Compound & System & Theory & Remark & ¹⁷O C_Q [MHz] \\
\hline
reduced-density amorphous InGaZnO$_{4}$ (ρ = 5.24 g cm⁻³) & O atom (bonded to 3 In and 1 Ga; 3.11 Å from the defect) at an O vacancy holding one H (charge +1; as H on metal; the missing O was bonded to 2 In and 1 Ga; nearest metals In at 2.0 Å, Ga at 2.0 Å, In at 2.1 Å, Ga at 3.0 Å and In at 3.5 Å) & HSE06 on r²SCAN geometries & such values missed their lab check; a learned potential made the glass & 3.92 \\